Computed values

With DFT (r2SCAN), we obtain for an ordered alloy with Ru on 1 of 16 Cu sites in copper (Cu) (Fm-3m) (Cu15Ru (neutral, Im-3m), loaded in tension along [110] with the transverse and shear stresses relaxed) (remark: run without spin, though a magnetic state lies lower at the highest stress) a lateral strain normal to both the tensile axis and [001] at 10% elongation of 4.0 %.

With DFT (r2SCAN), we obtain for an ordered alloy with Sn on 1 of 16 Ge sites in germanium (Ge) (Fd-3m) (electrically neutral R3m cell of Ge15Sn, tensile test along [111], fully relaxed apart from the imposed strain) a lateral strain normal to both the tensile axis and [1-10] at 15% elongation of -1.3 %, a lateral strain normal to both the tensile axis and [1-10] at 17.5% elongation of -1.5 % and a lateral strain normal to both the tensile axis and [1-10] at 20% elongation of -1.7 %.

With DFT (r2SCAN), we obtain for tetragonal titanium aluminide (TiAl) (P4/mmm) (L1_0 structure, uniaxial compression along [001], other stresses relaxed) a transverse strain ε_[100] under an applied compressive strain of 0.8% of 0.3 %, a transverse strain ε_[100] under an applied compressive strain of 2% of 0.7 %, a transverse strain ε_[100] under an applied compressive strain of 4% of 1.4 %, a transverse strain ε_[100] under an applied compressive strain of 6% of 2.2 %, a transverse strain ε_[100] under an applied compressive strain of 8% of 3.1 % and a transverse strain ε_[100] under an applied compressive strain of 10% of 4.0 %.

Calculations on hexagonal pentatitanium trisilicide (Ti5Si3) (P63/mcm) (Mn5Si3-type crystal, [2-1-10] tensile test, cell otherwise free to relax) with DFT (r2SCAN) (remark: run without spin, though a magnetic state lies lower at the highest stress) yield a lateral strain normal to both the tensile axis and [0001] at 1% elongation of -0.4 %, a lateral strain normal to both the tensile axis and [0001] at 2.5% elongation of -0.9 %, a lateral strain normal to both the tensile axis and [0001] at 5% elongation of -1.7 %, a lateral strain normal to both the tensile axis and [0001] at 7.5% elongation of -2.4 %, a lateral strain normal to both the tensile axis and [0001] at 10% elongation of -3.0 % and a lateral strain normal to both the tensile axis and [0001] at 12.5% elongation of -3.6 %.

With DFT (r2SCAN), we obtain for hexagonal tantalum nitride (TaN) (P-6m2) (WC-type crystal, [2-1-13] tensile test, cell otherwise free to relax) (remark: past the first instability in r2SCAN) a lateral strain normal to both the tensile axis and [01-10] at 15% elongation of -3.2 %, a lateral strain normal to both the tensile axis and [01-10] at 17.5% elongation of -3.8 %, a lateral strain normal to both the tensile axis and [01-10] at 20% elongation of -4.4 % and a lateral strain normal to both the tensile axis and [01-10] at 22.5% elongation of -4.9 %.

With DFT (r2SCAN), we obtain for cubic ruthenium (Ru) (Fm-3m) (uniaxial tension along [100] superimposed on a constant hydrostatic tensile stress of 2 GPa, other stress components relaxed, stress and strain relative to the hydrostatic state) (remark: past the first instability in r2SCAN) a transverse strain ε_[010] under an applied tensile strain of 7.5% of -2.0 %, a transverse strain ε_[010] under an applied tensile strain of 10% of -2.6 %, a transverse strain ε_[010] under an applied tensile strain of 12.5% of -3.1 %, a transverse strain ε_[010] under an applied tensile strain of 15% of -3.5 %, a transverse strain ε_[010] under an applied tensile strain of 17.5% of -3.9 % and a transverse strain ε_[010] under an applied tensile strain of 20% of -4.4 %.

With DFT (r2SCAN), we obtain for PtAl2 (Fm-3m) (fluorite-type structure, in tension along [210], other stresses relaxed) (remark: past the first instability in r2SCAN) a transverse strain ε_[001] under an applied tensile strain of 25% of -7.6 %, a transverse strain ε_[001] under an applied tensile strain of 27.5% of -7.9 %, a transverse strain ε_[001] under an applied tensile strain of 30% of -8.2 %, a transverse strain ε_[001] under an applied tensile strain of 32.5% of -8.5 %, a transverse strain ε_[001] under an applied tensile strain of 35% of -8.7 % and a transverse strain ε_[001] under an applied tensile strain of 37.5% of -8.8 %.

Calculations on cubic cobalt monosilicide (CoSi) (P213) (B20 structure, tensile strain along [111] with all other stress components zero) with DFT (r2SCAN) yield a transverse strain ε_[2-1-1] under an applied tensile strain of 15% of -3.5 %, a transverse strain ε_[2-1-1] under an applied tensile strain of 17.5% of -4.0 %, a transverse strain ε_[2-1-1] under an applied tensile strain of 20% of -4.5 %, a transverse strain ε_[2-1-1] under an applied tensile strain of 22.5% of -5.0 %, a transverse strain ε_[2-1-1] under an applied tensile strain of 25% of -5.5 % and a transverse strain ε_[2-1-1] under an applied tensile strain of 27.5% of -6.0 %.

Calculations on tetragonal titanium dioxide (TiO2) (P42/mnm) (rutile-type structure, uniaxial tension along [100], other stresses relaxed) with DFT (r2SCAN) (remark: past the first instability in r2SCAN) yield a lateral strain normal to both the tensile axis and [010] at 2.5% elongation of -0.4 %, a lateral strain normal to both the tensile axis and [010] at 5% elongation of -0.8 %, a lateral strain normal to both the tensile axis and [010] at 7.5% elongation of -1.2 %, a lateral strain normal to both the tensile axis and [010] at 10% elongation of -1.6 %, a lateral strain normal to both the tensile axis and [010] at 12.5% elongation of -1.9 % and a lateral strain normal to both the tensile axis and [010] at 15% elongation of -2.3 %.

With DFT (r2SCAN), we obtain for cubic aluminum antimonide (AlSb) (F-43m) (tensile loading in the [110] direction, uniaxial stress state) a transverse strain ε_[001] under an applied tensile strain of 15% of -7.7 %, a transverse strain ε_[001] under an applied tensile strain of 17.5% of -9.2 %, a transverse strain ε_[001] under an applied tensile strain of 20% of -10.7 %, a transverse strain ε_[001] under an applied tensile strain of 22.5% of -12.8 %, a transverse strain ε_[001] under an applied tensile strain of 25% of -15.3 % and a transverse strain ε_[001] under an applied tensile strain of 27.5% of -18.1 %.

Calculations on hexagonal zinc oxide (ZnO) (P63mc) (wurtzite-type, compressed along [0001] with transverse and shear stresses relaxed to zero) with DFT (r2SCAN) yield a lateral strain ε_lat normal to the plane containing the load axis and [2-1-10] at 10% longitudinal compressive strain of 3.7 % and a lateral strain ε_lat normal to the plane containing the load axis and [2-1-10] at 12% longitudinal compressive strain of 4.5 %.

With DFT (r2SCAN), we obtain for ZnS (P63mc) (wurtzite structure, in tension along [10-10], other stresses relaxed) a lateral strain normal to both the tensile axis and [-12-10] at 15% elongation of -3.4 %, a lateral strain normal to both the tensile axis and [-12-10] at 15.4% elongation of -3.4 %, a lateral strain normal to both the tensile axis and [-12-10] at 15.8% elongation of -3.5 %, a lateral strain normal to both the tensile axis and [-12-10] at 17.5% elongation of -3.7 % and a lateral strain normal to both the tensile axis and [-12-10] at 20% elongation of -2.6 %.

Calculations on an ordered alloy with Zn on 1 of 16 W sites in tungsten (W) (Im-3m) (charge-neutral W15Zn cell with Pm-3m symmetry, uniaxial tensile loading along [100], all other stress components relaxed to zero) with DFT (r2SCAN) yield a transverse strain ε_[010] under an applied tensile strain of 15% of -4.8 %, a transverse strain ε_[010] under an applied tensile strain of 16.2% of -5.3 % and a transverse strain ε_[010] under an applied tensile strain of 17.5% of -5.9 %.

Calculations on an ordered alloy with Au on 1 of 16 Mo sites in molybdenum (Mo) (Im-3m) (charge-neutral Mo15Au cell with Pm-3m symmetry, uniaxial tensile loading along [100], all other stress components relaxed to zero) with DFT (r2SCAN) yield a transverse strain ε_[010] under an applied tensile strain of 12.5% of -3.9 % and a transverse strain ε_[010] under an applied tensile strain of 15% of -4.9 %.

Calculations on cubic CuPd (Pm-3m) (tensile loading in the [100] direction, uniaxial stress state) with DFT (r2SCAN) yield a transverse strain ε_[010] under an applied tensile strain of 1% of -0.4 % and a transverse strain ε_[010] under an applied tensile strain of 2.5% of -1.1 %.

Calculations on cubic potassium tantalate (KTaO3) (Pm-3m) (cubic perovskite, uniaxial tension along [110], lateral stresses relaxed) with DFT (r2SCAN) (remark: run without spin, though a magnetic state lies lower at the highest stress; past the first instability in r2SCAN) yield a transverse strain ε_[001] under an applied tensile strain of 15% of -1.5 %, a transverse strain ε_[001] under an applied tensile strain of 17.5% of -1.7 %, a transverse strain ε_[001] under an applied tensile strain of 20% of -1.9 %, a transverse strain ε_[001] under an applied tensile strain of 22.5% of -2.1 %, a transverse strain ε_[001] under an applied tensile strain of 25% of -2.3 % and a transverse strain ε_[001] under an applied tensile strain of 27.5% of -2.4 %.

With DFT (r2SCAN), we obtain for cubic CuZn (Pm-3m) (tensile loading in the [111] direction, uniaxial stress state) a lateral strain normal to both the tensile axis and [1-10] at 1% elongation of -0.2 % and a lateral strain normal to both the tensile axis and [1-10] at 2.5% elongation of -0.5 %.

With DFT (r2SCAN), we obtain for cubic gallium nitride (GaN) (F-43m) (tensile loading in the [111] direction, uniaxial stress state) a lateral strain normal to both the tensile axis and [1-10] at 13.6% elongation of -1.2 %, a lateral strain normal to both the tensile axis and [1-10] at 15% elongation of -1.2 % and a lateral strain normal to both the tensile axis and [1-10] at 17.5% elongation of -0.9 %.

Calculations on hexagonal indium phosphide (InP) (P63mc) (WZ, [10-10] tension, other σ_ij = 0) with DFT (r2SCAN) yield a lateral strain normal to both the tensile axis and [-12-10] at 15% elongation of -3.0 %, a lateral strain normal to both the tensile axis and [-12-10] at 17.5% elongation of -3.6 %, a lateral strain normal to both the tensile axis and [-12-10] at 18.4% elongation of -3.7 %, a lateral strain normal to both the tensile axis and [-12-10] at 20% elongation of -4.0 % and a lateral strain normal to both the tensile axis and [-12-10] at 22.5% elongation of -4.1 %.

With r²SCAN+rVV10, we obtain for orthorhombic phosphorus (P) (Cmce) (black-P-type (axes a < c < b), uniaxial tensile stress along [001]) a transverse strain ε_[100] under an applied tensile strain of 15% of -1.7 %, a transverse strain ε_[100] under an applied tensile strain of 17.5% of -1.9 %, a transverse strain ε_[100] under an applied tensile strain of 20% of -2.0 %, a transverse strain ε_[100] under an applied tensile strain of 22.5% of -2.1 %, a transverse strain ε_[100] under an applied tensile strain of 25% of -2.2 % and a transverse strain ε_[100] under an applied tensile strain of 27.5% of -2.2 %.

With DFT (r2SCAN), we obtain for tetragonal diplatinum silicide (Pt2Si) (I4/mmm) (tensile loading in the [001] direction, uniaxial stress state) a lateral strain normal to both the tensile axis and [100] at 1% elongation of -0.3 %, a lateral strain normal to both the tensile axis and [100] at 2.5% elongation of -0.7 %, a lateral strain normal to both the tensile axis and [100] at 5% elongation of -1.4 %, a lateral strain normal to both the tensile axis and [100] at 7.5% elongation of -2.0 %, a lateral strain normal to both the tensile axis and [100] at 10% elongation of -2.6 % and a lateral strain normal to both the tensile axis and [100] at 12.5% elongation of -3.1 %.

With DFT (r2SCAN), we obtain for hexagonal AlNTi2 (P63/mmc) (MAX phase, uniaxial tension along [0001], all other stress components relaxed) a lateral strain normal to both the tensile axis and [2-1-10] at 1% elongation of -0.2 %, a lateral strain normal to both the tensile axis and [2-1-10] at 2.5% elongation of -0.5 %, a lateral strain normal to both the tensile axis and [2-1-10] at 5% elongation of -0.9 %, a lateral strain normal to both the tensile axis and [2-1-10] at 7.5% elongation of -1.2 %, a lateral strain normal to both the tensile axis and [2-1-10] at 10% elongation of -1.5 % and a lateral strain normal to both the tensile axis and [2-1-10] at 12.5% elongation of -1.7 %.

Calculations on trigonal zirconium disulfide (ZrS2) (P-3m1) (1T, tension along [0001], other stresses relaxed) with r²SCAN+rVV10 yield a lateral strain normal to both the tensile axis and [2-1-10] at 1% elongation of 0.0 %, a lateral strain normal to both the tensile axis and [2-1-10] at 2.5% elongation of -0.1 %, a lateral strain normal to both the tensile axis and [2-1-10] at 5% elongation of -0.1 %, a lateral strain normal to both the tensile axis and [2-1-10] at 7.5% elongation of -0.2 %, a lateral strain normal to both the tensile axis and [2-1-10] at 8.8% elongation of -0.2 % and a lateral strain normal to both the tensile axis and [2-1-10] at 10% elongation of -0.2 %.